MoIr5 (space group No. 12), (010)-oriented surface, thickness t = 5.8 Å / GGA-PBEsol / calculated VBM–CBM gap: 0.00 eV
Sc5Bi4Te (space group No. 87), neutral Sc vacancy (VSc) (next to 5 Bi and 1 Te), supercell of 30 atoms / HSE / N(E) within ~0.4 eV of E_F: 0.142 states/eV per atom
ScRu2Ga2 (space group No. 127) / MACE-MPA-0 (machine-learned potential) (remark: without LO-TO splitting) / maximum zone-center phonon frequency (no LO-TO splitting): 272 1/cm
MgGa3 (space group No. 221), neutral interstitial Ga (Ga_{i}), Ga-rich limit, 32-atom supercell / MACE-MPA-0 (machine-learned potential) / defect formation enthalpy ΔH_f: 0.61 eV
CsAuTe (space group No. 51), (001)-oriented surface, thickness t = 14.5 Å / PBEsol+D3(BJ) (remark: doubtful: it includes the strain energy of another functional's geometry) / specific surface energy: 0.28 J m⁻²
Heusler FeCo2Ga, Be-on-Fe substitution (BeFe), 1 of 8 replaced / r²SCAN / N(E) within ~0.4 eV of E_F: 0.527 states/eV per atom / degree of spin polarisation around E_F: -26.76 % / total spin moment m_s of the cell: 36.86 μ_B / largest single-site spin moment (m_max): 2.895 μ_B
Ga2Te2S3 (space group C2/m) / LDA / V/N: 23.8 Å³ per atom
CaTi2Ir3 (space group No. 123), neutral interstitial Ir (Ir_{i}), 54-atom cell, μ_i = μ_i(pure element) / r²SCAN / defect formation enthalpy ΔH_f: 3.35 eV
W4Mn (space group No. 87), (100)-oriented surface, thickness t = 3.4 Å / HSE (remark: doubtful: it includes the strain energy of another functional's geometry) / specific surface energy: 3.15 J m⁻²
In6GaSn2 (space group C2/m), neutral Ga-on-Sn antisite, 27-atom cell / r²SCAN / mean outward relaxation of the nearest neighbours around the defect: -0.108 Å / maximum host-atom displacement: 0.336 Å
Sc2PtSn (space group No. 11), (010)-oriented surface, thickness t = 6.6 Å / r2SCAN+SOC / N(E) within ~0.2 eV of E_F: 0.506 states/eV per atom
NbVRu2 (space group No. 123), (110)-oriented surface, thickness t = 4.1 Å / HISS / N(E) within ~0.2 eV of E_F: 0.918 states/eV per atom
Ba4CaZn (space group No. 123), (101)-oriented surface, thickness t = 8.0 Å / r2SCAN+rVV10 / N(E) within ~0.2 eV of E_F: 1.843 states/eV per atom
cadmium(II) bromide, 2D form / GGA-PBEsol / calculated maximum bandgap in the neighbourhood of the Fermi energy: 3.326 eV / calculated energy separation between the highest filled and lowest empty states: 3.326 eV
1T-vanadium diselenide (space group No. 164) / LDA / N(E) within ~0.4 eV of E_F: 0.742 states/eV per atom / degree of spin polarisation around E_F: 16.87 % / largest single-site spin moment (m_max): 0.655 μ_B
ordered GaP0.375As0.375Sb0.25 (space group No. 38), neutral As vacancy (VAs) (site 1 of 2), 32-atom cell, μ_i = μ_i(pure element) / WC (remark: doubtful: it includes the strain energy of another functional's geometry) / defect formation enthalpy ΔH_f: 2.49 eV